Simulation summary

Calculations on the Si–O bond-breaking step in the wet etching of SiO2 (modeled by the Si(OSiH3)(OH)2-OH cluster) by aqueous HF with HCl (associative alternative to the most favorable pathway found, 1 M etchant as a preformed complex, 3 added explicit waters) with r2SCAN-D4/SMD//B3LYP-D4 (remark: this method missed its lab check) yield an effective activation Gibbs energy at 25 °C (maximum rise above the lowest preceding minimum, reactants included) of 53.5 kJ mol⁻¹.